Computed values

PBEsol gives a neutral Cu monovacancy (VCu) (next to 1 Cu and 4 S) in Ba2LaCu5S6 (space group C2/m) (42 atoms per supercell, pure elements as reference) (remark: doubtful: a label or description may not fit the structure that was computed) an energy of formation of 0.3 eV.
PBEsol gives CdAl4Sb3AsSe (space group Pm) a strong-absorption onset (α = 10 μm⁻¹) of 2.115 eV, a 589 nm reflectivity of 38.25 %, a refractive index at a wavelength of 589 nm of 4.191, a 589 nm extinction coefficient of 0.452, a refractive index at a wavelength of 193 nm of 0.934 and a 193 nm extinction coefficient of 2.200.
PBEsol gives a neutral La monovacancy (VLa) (14-fold site) in La3Ir4P4 (space group Immm) (33 atoms per supercell, pure elements as reference) an energy of formation of 4.7 eV.
HSE06+D3(BJ) gives an As-for-Se substitution (AsSe) (site 3 of 8) in Hf2ZrSnSe8 (space group P3m1) (1 of 24 replaced) (remark: doubtful) a calculated widest DOS gap near the Fermi level E_F of 0.651 eV.
r²SCAN predicts that PtI2Br (space group C2/c) has a mean atomic volume of 33 Å³/atom.
SOGGA11 gives neutral antisite vanadium on the Ni sublattice in V2CoNiSi2 (space group R-3m) (24 atoms per supercell, pure elements as reference) (remark: doubtful: it includes the strain energy of another functional's geometry) an energy of formation of 0.9 eV.
PBEsol predicts that the (010) surface of Cs2SrZn2S4 (space group C2/m) (8.1 Å film) has a CBM depth below vacuum of 2.4 eV.
HSE06 predicts that a neutral Sc-on-Se antisite (5-fold site) in MgY3Sc3Se8 (space group R-3m) (30-atom cell, from the pure elements) (remark: doubtful: it includes the strain energy of another functional's geometry) has an energy of formation of 4.1 eV.
r2SCAN+D3(BJ)-ATM gives a neutral Ga monovacancy (VGa) in MgScGa (space group P63/mmc) (36 atoms per supercell, pure elements as reference) an energy of formation of 2.6 eV.
PBEsol predicts that Hf3Rh2CuGaAl2 (space group Amm2) has a mean atomic volume of 16 Å³/atom.
r2SCAN+rVV10 predicts that the (110) Ni2CuSb surface (space group Fm-3m) (8.3 Å thick film) has a density of electronic states g(E) within roughly 0.2 eV on either side of the Fermi level of 0.669 states/eV per atom.
mBEEF gives a neutral Ti monovacancy (v_Ti) (site 4 of 4) in ZrTi4VN6 (space group P1) (36-atom supercell) a density of electronic states g(E) within roughly 0.4 eV on either side of the Fermi level of 0.334 states/eV per atom.
r²SCAN gives Ba2Zn2PSbO (space group P1) a mean atomic volume of 24 Å³/atom.
rSCAN predicts that neutral antisite Ti on the Si sublattice (TiSi) in TiRuSi (space group Pnma) (24-atom supercell) (remark: doubtful: the average over energy may be far from the value at the Fermi level itself, and can even change the other way) has a density of electronic states g(E) within roughly 0.4 eV on either side of the Fermi level of 0.559 states/eV per atom.
PBEsol gives Ti4AgAl5 (space group P4/mmm) a bulk elastic modulus of 119 GPa.
r²SCAN predicts that the neutral H interstitial (H_i) in La4Ag2O (space group I4/mmm) (35-atom supercell) has a density of electronic states g(E) within roughly 0.4 eV on either side of the Fermi level of 0.794 states/eV per atom.
SCAN+rVV10 predicts that the (11-20) surface of LaYBiTe (space group R3m) (9.0 Å film) (remark: doubtful: it includes the strain energy of another functional's geometry) has a specific surface energy of 1.0 J/m^2.
r²SCAN gives Ti2TaMn3 (space group P4/mmm) a heat of formation of -0.1 eV atom⁻¹.
r2SCAN+rVV10 predicts that a neutral O interstitial (O_i) in CoPdO3 (space group R-3) (40-atom supercell) (remark: doubtful: a missing or small moment may come from starting with too little spin, or none) has a density of electronic states g(E) within roughly 0.4 eV on either side of the Fermi level of 0.624 states/eV per atom.
r2SCAN+D3(BJ) gives a neutral Pt monovacancy (VPt) (site 2 of 5) in Pt5S4Se5Te (space group P3m1) (45 atoms per supercell, pure elements as reference) an energy of formation of 3.7 eV.
r²SCAN gives BaAuSbSe3 (space group P21/m) a closest atom–atom distance of 2.578 Å.
PBEsol predicts that NbRuP (space group Pnma) has a mean atomic volume of 14 Å³/atom.
MS-PBEl gives a Pb-for-In substitution (PbIn) (8-fold site) in ordered In0.5Al0.5As (space group Amm2) (1 of 12 replaced) (remark: doubtful: it includes the strain energy of another functional's geometry) a substitution energy of 0.2 eV.
MS1 gives ThSi2-type yttrium disilicide (space group I41/amd) a density of electronic states g(E) within roughly 0.4 eV on either side of the Fermi level of 0.389 states/eV per atom.
PBEsol gives a neutral Hf-on-Zn antisite (site 2 of 2) in Hf4CuZn3 (space group P4/mmm) (32-atom cell, from the pure elements) an energy of formation of 1.2 eV.
PBEsol predicts that the (100) surface of FrGaSSe (space group P-1) (11.1 Å film) has an ionization energy of 5.2 eV.
HSE06+D3(BJ) gives a Te-for-S substitution (TeS) (site 2 of 4) in Zr2TiSnS8 (space group P2/m) (1 of 16 replaced) a calculated energy gap between occupied and unoccupied states of 0.185 eV.
PBEsol predicts that the (010) cadmium diarsenide surface (space group Pna21) (8.5 Å thick film) has a specific surface energy of 0.7 J/m^2.
SOGGA predicts that HfTi2C2 (space group R-3m) has a density of electronic states g(E) within roughly 0.2 eV on either side of the Fermi level of 0.556 states/eV per atom.
r²SCAN predicts that Ti2CrIr2CoGa2 (space group P-4m2) has a length of lattice vector a of 4.273 Å and a length of lattice vector c of 6.085 Å.
PBEsol gives Sc3AlSe4Te2 (space group C2) a hole effective mass (harmonic mean over directions) of 0.240 m0, an arithmetic mean of the Voigt and Reuss shear moduli of 27.17 GPa, an aggregate Young's modulus Y (VRH) of 67.97 GPa, a maximum zone-centre vibrational frequency of the computational cell of 298.7 cm^-1, an enthalpy of mixing ΔH_mix from the Immm end members Sc2Se2Te and Al2Se2Te of 23.05 meV atom⁻¹ and a ν_H of 0.251.
r²SCAN gives Mn3FePt2Ni6 (space group Pmm2) a density of electronic states g(E) within roughly 0.4 eV on either side of the Fermi level of 0.553 states/eV per atom, a spin polarisation near the Fermi level of -22.65 % and a largest single-site spin moment (m_max) of 3.727 μ_B.